Simulation summary

With r²SCAN+rVV10, we obtain for the neutral point defect O_i in Ni-Cu-In compound NiCu5In2 (P4/mmm) (32-atom cell, chemical potentials of the pure elements) an energy of formation of -0.55 eV.

Calculations on a (100) slab of Hf-In compound Hf5In2 (C2/m) (film 12.6 angstroms in thickness) with MACE-MPA-0 (machine-learned potential) yield a surface energy per unit area of 1.69 J m⁻².

With HSEsol, we obtain for Ca3SbBr3 (Pm-3m) a strong optical absorption onset E_onset at 10 μm⁻¹ of 2.819 eV, a R(589 nm) of 16.29 %, a n at 589 nm of 2.353, an extinction coefficient k at 589 nm of 0.000, a n at 193 nm of 1.675 and an extinction coefficient k at 193 nm of 0.906.

With LDA, we obtain for In substituting for Cd in Na6CdGe2 (C2/m) (1 in 4) (remark: doubtful: it includes the strain energy of another functional's geometry) a substitutional energy of 0.19 eV.

Calculations on the point defect Co_Ni (site 1 of 2) in strontium nickel oxide (SrNi4O8) (R-3m) (doped with 25% cobalt) with mBEEF yield a density of states within about 0.4 eV of the Fermi energy of 0.386 states/eV per atom, a spin polarisation in the vicinity of the Fermi level of 88.21 %, a total magnetization of the cell of 1 Bohr magnetons and a largest atomic spin magnetic moment of 0.351 Bohr magnetons.

Calculations on the point defect Au_Cu in strontium copper germanide (SrCuGe) (P4/nmm) (1 out of 8) with HSE06 (remark: doubtful: it includes the strain energy of another functional's geometry) yield a substitutional energy of -0.33 eV.

Calculations on the point defect Fe_Al in B2 CoAl (1 out of 16) with r2SCAN yield a density of states within about 0.4 eV of the Fermi energy of 0.375 states/eV per atom, a spin polarisation in the vicinity of the Fermi level of 44.13 %, a total magnetization of the cell of 7.409 Bohr magnetons and a largest atomic spin magnetic moment of 3.041 Bohr magnetons.

Calculations on the neutral point defect H_i in calcium gallium oxide (CaGa2O4) (Fd-3m) (cell size N_atoms = 28) with HSE06 (remark: doubtful: the cells may differ in a second way, such as a distortion that only some of them made, so their differences needn't come from the stated change) yield a theoretical widest gap in the density of states around E_F of 3.655 eV and a theoretical energy separation between the highest filled and lowest empty states of 0.000 eV.

Calculations on the point defect Ni_Al in silver aluminum oxide (AgAlO2) (Pna21) (1 out of 8) with PBEsol yield a total magnetization of the cell of 3 Bohr magnetons and a largest atomic spin magnetic moment of 1.778 Bohr magnetons.

Calculations on the (101) surface of Hf5Fe4Pd (P4/mmm) (9.1 Å film) with r2SCAN yield an avg. NN distance r_NN of 2.578 angstrom, a distance between the top and bottom atomic planes of the slab of 8.098 angstrom and a shortest interatomic distance of 2.442 angstrom.

Calculations on CsZnCd3PAs2 (Fmmm) with SevenNet-l3i5 (machine-learned potential) (remark: doubtful: the cell and its end members may not have kept one structure) yield a CsZn4PAs2–CsCd4PAs2 mixing energy (P4/mmm endmembers as reference) of 10.60 meV/atom.

Calculations on a (11-20) slab of copper bismuth sulfide (CuBiS2) (R-3m) (film 10.4 angstroms in thickness) with r²SCAN+rVV10 yield an ionization potential of 4.95 eV.

Calculations on the neutral point defect Vac_Al (site 2 of 4) in W-Mo-Pt-Al compound WMoPtAl9 (P312) (36-atom cell, chemical potentials of the pure elements) with PBEsol yield an energy of formation of 1.47 eV.

Calculations on the neutral point defect Y_Ir in Y-Ir-Ga compound Y2Ir3Ga (P63/mmc) (36-atom cell, chemical potentials of the pure elements) with HSE06 (remark: doubtful: it includes the strain energy of another functional's geometry) yield an energy of formation of 2.47 eV.

Calculations on a (001) slab of Ni-Al compound Ni8Al (I4/mmm) (film 7.0 angstroms in thickness) with EAM (force field) yield a surface energy per unit area of 2.03 J m⁻².

Calculations on the Sr-Zn-In-Ga compound SrZn2InGa (I4mm) with PBEsol yield a density of states within about 0.2 eV of the Fermi energy of 0.342 states/eV per atom, a Hill shear modulus of 25.06 GPa, an E_VRH of 65.23 GPa, an elastic constant C11 of 104.4 GPa, an elastic constant C12 of 16.19 GPa and an elastic constant C13 of 40.94 GPa.

With r2SCAN, we obtain for the neutral point defect Vac_Pb (site 2 of 4) in Pb7STe6 (P-1) (28-atom cell, chemical potentials of the pure elements) an energy of formation of 2.29 eV.

With PET-OMat-S (machine-learned potential), we obtain for a vanadium atom occupying a chromium lattice site in Ta-W-Cr compound TaWCr2 (Fm-3m) (1 out of 16) a substitutional energy of 0.01 eV.

With PBEsol, we obtain for the neutral point defect Vac_Se (site 4 of 4) in Pb7SSe4Te2 (I4mm) (28-atom cell, chemical potentials of the pure elements) an energy of formation of 2.01 eV.

Calculations on a (001) slab of Au-Al compound Au2Al (Pnma) (film 4.4 angstroms in thickness) with MS-B86bl (remark: doubtful: it includes the strain energy of another functional's geometry) yield a surface energy per unit area of 1.13 J m⁻².

Calculations on ordered GaSe0.5S0.5 (R3m) with PBE0@PBE yield a theoretical band-gap energy of 2.73 eV.

With PBEsol, we obtain for FeMn2S4 (Cm) a unit-cell parameter a of 11.64 angstrom, a cell length b of 6.793 angstrom and a unit cell dimension c of 6.740 angstrom.

With PBEsol, we obtain for a (11-20) slab of Au-In-Bi compound AuInBi (P3m1) (film 7.0 angstroms in thickness) (remark: doubtful) a density of states within about 0.2 eV of the Fermi energy of 0.459 states/eV per atom.

With SCAN+rVV10, we obtain for the point defect Mg_Ag in Y-Ag-Al compound YAgAl (P3m1) (1 out of 18) a density of states within about 0.4 eV of the Fermi energy of 0.533 states/eV per atom.

With BEEF-vdW, we obtain for the point defect Bi_Sb in zirconium iron antimonide (Zr5FeSb3) (P63/mcm) (1 out of 12) (remark: doubtful: it includes the strain energy of another functional's geometry) a substitutional energy of 1.00 eV.

Calculations on a (101)-oriented slab of Ti-Ag compound TiAg (ca. 14 Å thick, outermost silver exchanged for gold) with r2SCAN yield a theoretical band-gap energy of 0.00 eV.

Calculations on SeS2 (P1) with LC-ωPBE yield a theoretical widest gap in the density of states around E_F of 7.419 eV and a theoretical energy separation between the highest filled and lowest empty states of 7.419 eV.

With PET-OMAD-S (machine-learned potential), we obtain for Mg3La2Zn3 (R3m) an enthalpy of formation of -0.20 eV atom⁻¹.

Calculations on zirconium manganese antimonide (Zr5MnSb2) (I4/mcm) with MS-PBEl yield a density of states within about 0.4 eV of the Fermi energy of 0.881 states/eV per atom, a spin polarisation in the vicinity of the Fermi level of 17.88 % and a largest atomic spin magnetic moment of 2.297 Bohr magnetons.

Calculations on a neutral N vacancy (next to 3 Nb and 3 Ti) in TiNb3C2N2 (R3m) (32-atom cell, from the pure elements) with HSE06 (remark: doubtful: it includes the strain energy of another functional's geometry) yield an energy of formation of 1.74 eV.

Calculations on the Sr2MnO3Cl (100) surface (P4/nmm) (film 5.8 angstroms in thickness) with HSE06 yield a theoretical band-gap energy of 1.49 eV.

With HSE06, we obtain for a (10-10)-oriented slab of Ti-Rh-Cu compound Ti2Rh3Cu (~7 Å thick ({211} of the parent cubic lattice), outermost Cu replaced by Mn) a net magnetic moment μ of 0.32 μB per atom.